Calculated properties

compound; symmetry; case; method; remark; result
InSbSSe2; No. 156; +1% [11-20] uniaxial strain, lateral dimensions fixed; OFR2; -; "orientationally averaged effective hole mass (harmonic average) 0.559 m0; median optical transition energy 3.119 eV"
SrTaNO2; No. 99; -; r2SCAN; -; orientationally averaged effective hole mass (harmonic average) 0.515 m0
In5AlP4As2; No. 156; -; r2SCAN; -; orientationally averaged effective hole mass (harmonic average) 0.175 m0
CBrN; No. 160; -; MVS; -; orientationally averaged effective hole mass (harmonic average) 1.907 m0
H4GeNI3; No. 146; -; OFR2; -; "orientationally averaged effective hole mass (harmonic average) 0.552 m0; median optical transition energy 4.749 eV"
Sr2AsI; R-3m; -; LDA; -; orientationally averaged effective hole mass (harmonic average) 0.561 m0
monoclinic tetrathiafulvalene (C6H4S4); -; -; r2SCAN+D3(BJ); -; orientationally averaged effective hole mass (harmonic average) 2.045 m0
Mo4SeTe7; P3m1; -; r2SCAN+rVV10; doubtful: two programs disagree under rev-vdW-DF2; orientationally averaged effective hole mass (harmonic average) 1.503 m0
Au2Al2SeS3; No. 5; with the lattice vectors of Ag2Al2SeS3; AK13; -; orientationally averaged effective hole mass (harmonic average) 0.792 m0
Ag2Al2SeS3; No. 5; -; PBEsol; -; "orientationally averaged effective hole mass (harmonic average) 0.555 m0; Voigt–Reuss–Hill shear modulus 19.73 GPa; Hill-averaged Young's modulus 54.13 GPa; ν_VRH 0.372; aggregate compressional wave velocity VP 4.742 km s⁻¹"
palmierite-type Ba3Nb2O8; R-3m; -0.5% biaxial strain in the (0001) plane; revTPSS; doubtful; orientationally averaged effective hole mass (harmonic average) 4.164 m0
CaMg2S3; No. 12; -; PBEsol; -; "orientationally averaged effective hole mass (harmonic average) 0.561 m0; Voigt–Reuss–Hill shear modulus 46.46 GPa; Hill-averaged Young's modulus 114.5 GPa; maximum phonon frequency at Γ (simulation cell) 329.2 1/cm; E − E(Immm ordering) -8.784 meV atom⁻¹; ν_VRH 0.232"